- CuSi [Immm, no. 71]: r²SCAN mean atomic volume 13.8 Å³/atom